Calculated properties

We ran r2SCAN meta-GGA on Ag7Te3S (Cm, No. 8) and found that its Ag–S nearest-neighbor distance is 2.59 Å and its Ag–Te nearest-neighbor distance is 2.76 Å. We ran r²SCAN+rVV10 on K2Np2PuS6 (C2/m, No. 12) and found that its magnitude of the Np spin magnetic moment with spin-orbit coupling is 3.26 Bohr magnetons, its magnitude of the Pu spin magnetic moment with spin-orbit coupling is 4.35 Bohr magnetons and its spin contribution to the total magnetic moment with SOC is 11.59 μB per formula unit. When NH4PO2N2H4 (P21/c, No. 14) is calculated with HSE06 hybrid DFT, the calculated band gap is 6.3 eV. When Sc3Au5 (P-62m) is calculated with r2SCAN meta-GGA, the reflectance dip wavelength is 680 nm and the reflectance at the dip minimum is 47 %. When Rb2Li3F5 (Ibam) is calculated with r2SCAN meta-GGA, the mean Bader atomic volume of rubidium is 25.5 Å³, the mean Bader atomic volume of lithium is 3.1 Å³ and the mean Bader atomic volume of fluorine is 18.0 Å³. We ran r2SCAN meta-GGA on BaZn3Al4 (P4/mmm, No. 123) and found that its mean net atomic charge of Ba from Bader analysis is 1.16 e, its mean net atomic charge of Zn from Bader analysis is -1.27 e and its mean net atomic charge of Al from Bader analysis is 0.66 e. We ran HSE06 hybrid DFT on Na2GaAlSe4 (I-4, No. 82) and found that its calculated Eg (direct) is 3.23 eV and its calculated Eg (with SOC) is 3.18 eV. When La3Zn2Si3 (Cmcm, No. 63) is calculated with r2SCAN meta-GGA, the reflectance dip wavelength is 460 nm and the reflectance at the dip minimum is 43 %.